Computed values

1. Nb₇Co₆ (R-3m, #166), -1% axial strain in the [0001] direction: GGA-PBE D(E) averaged from about 0.4 eV below to about 0.4 eV above EF 1.037 states/eV per atom
2. ordered Mg₀.₄Zn₀.₆O (I-4m2, #119), at p = 12 GPa: LDA volume 10.8 Å³/atom
3. MgZnSn₂O₆ (R3, #146), (0001) plane strained biaxially by +1%: GGA-PBE total energy per atom referenced to zero strain 2.274 meV per atom, direction-averaged in-plane stress σip (positive for tension) 3.295 GPa
4. TiWRuAl₂ (I4mm, #107), +2% axial strain in the [100] direction: MACE-MPA-0 (machine-learned potential) total energy per atom referenced to zero strain 3.454 meV per atom, axial stress under uniaxial loading (tensile positive) 3.681 GPa
5. PbGe7 (Pmm2): r²SCAN formation energy from the elements 0.09 eV/atom
6. InGaO₃ (R3c, #161): PET-OMAD-S (machine-learned potential) (remark: without LO-TO splitting) highest optical phonon frequency at Γ 626 cm^-1
7. ordered Sn₀.₅Si₀.₅O₂ (Cmmm, #65), (010) plane strained biaxially by -0.75%: GGA-PBEsol (remark: without LO-TO splitting) highest optical phonon frequency at Γ 844 cm^-1
8. ordered Ta₀.₂₅Nb₀.₇₅ (Fm-3m, #225), (001) plane strained biaxially by -1%: LDA D(E) averaged from about 0.2 eV below to about 0.2 eV above EF 1.440 states/eV per atom, Fermi-surface average of vF 5.360 10⁵ m/s
9. Pb₂NbSnO₆ (P4/mmm, #123): LDA D(E) averaged from about 0.2 eV below to about 0.2 eV above EF 0.336 states/eV per atom
10. Y₂VCrO₆ (P4/mmm, #123), lattice parameters set to Nd₂VCrO₆ values: GGA-PBE D(E) averaged from about 0.2 eV below to about 0.2 eV above EF 0.392 states/eV per atom, spin polarisation near the Fermi level 56.93 %, maximum atom-resolved spin moment 2.604 Bohr magnetons
11. wurtzite AlN, (0001) plane strained biaxially by +1.5%: HSE06@PBE computed Eg (direct) 5.068 eV [measured: unstrained AlN (hexagonal, P63mc): band gap 5.9 eV (293 K)]
12. pyrite-type PtP₂: GGA-PBEsol (remark: doubtful) CBM effective mass 0.24 m0